amorphous InGaZnO4 (a-InGaZnO4), O atom (neighbours Zn at 1.97 Å (which has 4 O), Ga at 1.99 Å (5 O), In at 2.13 Å (5 O), Zn at 2.16 Å (5 O)), defect-free, quenched sample 2, 1 eV broadening, energy scale calibrated to ZnO's measured peak by LAK with a full core hole on r2SCAN geometries (remark: such values missed their lab check; a learned potential made the glass) => O K-edge onset energy (σ = 0.25 Mb) 531.69 eV, O K-edge XAS centroid (528–548 eV) 538.45 eV, O K-edge XAS peak position (1st of 4 peaks) 533.1 eV, E_peak (O K-edge XAS, 2nd of 4 peaks) 535.6 eV, O K-edge absorption peak energy (3rd of 4 peaks) 537.6 eV, photon energy of the 4th of 4 absorption maxima at the oxygen K edge 540.3 eV